Calculated properties

## RbTiSe$_2$ (010) surface in C2/c, No. 15
r2SCAN meta-GGA results
adsorption energy of O by r2SCAN: -0.713 eV
adsorption energy of OOH by r2SCAN: 2.48 eV
adsorption energy of O less that of OOH by r2SCAN: -3.20 eV

## La9Al5S21 in R3
HSE06 hybrid DFT results
volume: 23.4 Å³/atom